RPBE//r²SCAN+rVV10 predicts that the reaction Al* + F* + Si(CH3)3(OCH3)(g) → Al(OCH3)* + SiF(CH3)3(g) at a top Al atom (originally bonded to 2 O and 2 F) on amorphous Al2O3 with 7.2 F per nm² (1.11 nm² cell) (remark: not checked against measurements; one patch of a glass that a learned potential made; the surface is metastable, as it has a lower form) has a reaction energy ΔE for taking up the ligand of 0.09 eV.

ωB97M-V//r²SCAN+rVV10 predicts that the reaction Ca* + F* + HCl(g) → CaCl* + HF(g) at a top Ca atom (originally bonded to 7 F) on (111) surface of CaF2 (surface unit cell of 1.52 nm²) (remark: not checked against measurements) has a reaction energy ΔE for taking up the ligand of -0.20 eV.

RPBE//r²SCAN+rVV10 predicts that the reaction Ti(OCH3)3* + CH3OH(g) → Ti(OCH3)4* + H* (on O) at a top Ti atom (originally bonded to 5 O) on anatase TiO2(101) without adsorbates (surface unit cell of 1.55 nm²) (remark: not checked against measurements; a state may be metastable) has a reaction energy ΔE for taking up the ligand of 0.44 eV.

ωB97M-V//r²SCAN+rVV10 predicts that the reaction Zr* + Htfac(g) → Zr(tfac)* + H* (on O) (tfac = trifluoroacetylacetonate) at a top Zr atom (originally bonded to 6 O) on bare monoclinic ZrO2(-111) (1.33 nm² cell) (remark: not checked against measurements) has a reaction energy ΔE for taking up the ligand of -2.99 eV.

rev-vdW-DF2//r²SCAN+rVV10 predicts that the reaction HfCl* + F* + SiCl4(g) → HfCl2* + SiFCl3(g) at a top Hf atom (originally bonded to 6 F) on HfF4(100) (1.52 nm² cell) (remark: not checked against measurements; a state may be metastable) has a reaction energy ΔE for taking up the ligand of -0.08 eV.

RPBE//r²SCAN+rVV10 gives the reaction In* + Hhfac(g) → In(hfac)* + H* (on O) at a top In atom (originally bonded to 5 O) on In2O3 (bixbyite), (111) surface, no adsorbates (surface unit cell of 1.78 nm²) (remark: not checked against measurements; a state may be metastable) a reaction energy ΔE for taking up the ligand of -0.18 eV.

rev-vdW-DF2//r²SCAN+rVV10 predicts that the reaction Zr(hfac)2* + F* + Hhfac(g) → Zr(hfac)3* + HF(g) at a top Zr atom (originally bonded to 6 F) on β-ZrF4(-111) surface (surface unit cell of 1.80 nm²) (remark: not checked against measurements; a state may be metastable) has a reaction energy ΔE for taking up the ligand of 0.08 eV.

HSE06-D3(BJ)//r²SCAN+rVV10 predicts that the reaction La(CH3COO)* + F* + CH3COOH(g) → La(CH3COO)2* + HF(g) at a top La atom (originally bonded to 9 F) on (0001) surface of LaF3 (surface unit cell of 1.33 nm²) (remark: not checked against measurements) has a reaction energy ΔE for taking up the ligand of -0.24 eV.

ωB97M-V//r²SCAN+rVV10 gives the reaction LaCl3* + PEt3(g) → LaCl3(PEt3)* at a top La atom (originally bonded to 6 O) on bare hexagonal La2O3(0001) (1.20 nm² cell) (remark: not checked against measurements; a state may be metastable) a reaction energy ΔE for taking up the ligand of -0.61 eV.

ωB97M-V//r²SCAN+rVV10 gives the reaction Hf(C2H5)3* + F* + C2H6(g) → Hf(C2H5)4* + HF(g) at a top Hf atom (originally bonded to 5 F and 1 O) on am-HfO2 with 6.7 F per nm² of surface (surface unit cell of 1.19 nm²) (remark: not checked against measurements; a state may be metastable; one patch of a glass that a learned potential made; the surface is metastable, as it has a lower form) a reaction energy ΔE for taking up the ligand of 3.35 eV.

ωB97M-V//r²SCAN+rVV10 gives the reaction Al(C2H5)* + F* + C2H6(g) → Al(C2H5)2* + HF(g) at a top Al atom (originally bonded to 4 F and 2 O) on AlOF in the amorphous phase (restructured surface, 1.39 nm² supercell) (remark: not checked against measurements; a state may be metastable; one site of one small amorphous model) a reaction energy ΔE for taking up the ligand of 2.96 eV.

rev-vdW-DF2//r²SCAN+rVV10 predicts that the reaction Hf(NMe2)* + F* + HNMe2(g) → Hf(NMe2)2* + HF(g) at a top Hf atom (originally bonded to already come out onto the surface, 6.3 Å from its site, and has 6 F) on fluorinated monoclinic HfO2(-111), with 18.3 F per nm² (in a rebuilt form of the surface, 1.31 nm² cell) (remark: not checked against measurements; the surface has many rebuilt forms, and lower ones may exist; the surface is metastable, as it has a lower form) has a reaction energy ΔE for taking up the ligand of 1.15 eV.

r²SCAN+rVV10 gives the reaction Al(CH3)2* + F* + CH4(g) → Al(CH3)3* + HF(g) at the added Al atom (originally bonded to 5 F) on α-AlF3(01-12) with one added AlF3 unit (1.92 nm² cell) (remark: not checked against measurements; a state may be metastable) a reaction energy ΔE for taking up the ligand of 3.05 eV.

rev-vdW-DF2//r²SCAN+rVV10 gives the reaction Ga(NMe2)* + F* + Ga(NMe2)3(g) → Ga(NMe2)2* + GaF(NMe2)2(g) at a top Ga atom (originally bonded to 3 F and 2 O) on fluorinated β-phase Ga2O3(010) with 11.6 F per square nanometre (surface unit cell of 1.37 nm²) (remark: not checked against measurements; a state may be metastable; the surface is metastable, as it has a lower form) a reaction energy ΔE for taking up the ligand of -0.30 eV.

HSE06-D3(BJ)//r²SCAN+rVV10 predicts that the reaction Zn(SCH3)* + F* + CH3SH(g) → Zn(SCH3)2* + HF(g) at a top Zn atom (originally bonded to 4 F and 1 O) on fluorinated wurtzite ZnO(10-10), with 11.9 F per nm² (1.34 nm² cell) (remark: not checked against measurements; the surface is metastable, as it has a lower form) has a reaction energy ΔE for taking up the ligand of -0.39 eV.

r²SCAN+rVV10 gives the reaction Zn* + F* + Al(CH3)3(g) → Zn(CH3)* + AlF(CH3)2(g) at a top Zn atom (originally bonded to 5 F) on (110) surface of ZnF2 (surface unit cell of 1.65 nm²) (remark: not checked against measurements) a reaction energy ΔE for taking up the ligand of 0.03 eV.

r²SCAN+rVV10 predicts that the reaction YCl3* + pyridine(g) → YCl3(py)* (py = pyridine) at a top Y atom (originally bonded to 5 O) on Y2O3 (bixbyite), (111) surface, no adsorbates (surface unit cell of 1.94 nm²) (remark: not checked against measurements; a state may be metastable) has a reaction energy ΔE for taking up the ligand of -0.04 eV.

ωB97M-V//r²SCAN+rVV10 gives the reaction Zn* + Cl* + HCOOH(g) → Zn(HCOO)* + HCl(g) at a top Zn atom (originally bonded to 4 Cl) on delta-ZnCl2 (100) (surface unit cell of 1.82 nm²) (remark: not checked against measurements) a reaction energy ΔE for taking up the ligand of 0.19 eV.

rev-vdW-DF2//r²SCAN+rVV10 gives the reaction Sr(Me2amd)* + F* + H(Me2amd)(g) → Sr(Me2amd)2* + HF(g) (Me2amd = N,N'-dimethylacetamidinate) at a top Sr atom (originally bonded to 7 F) on (111) surface of SrF2 (surface unit cell of 1.29 nm²) (remark: not checked against measurements) a reaction energy ΔE for taking up the ligand of 1.30 eV.

ωB97M-V//r²SCAN+rVV10 gives the reaction Ga* + F* + HCl(g) → GaCl* + HF(g) at a top Ga atom (originally bonded to 5 F) on GaF3(01-12) at its fivefold site (2.01 nm² cell) (remark: not checked against measurements; a state may be metastable) a reaction energy ΔE for taking up the ligand of -0.08 eV.

RPBE//r²SCAN+rVV10 predicts that the reaction NiCl2(NMe3)* + NMe3(g) → NiCl2(NMe3)2* at a top Ni atom (originally bonded to 5 O) on NiO(100) at zero adsorbate coverage (surface unit cell of 1.38 nm²) (remark: not checked against measurements) has a reaction energy ΔE for taking up the ligand of 0.40 eV.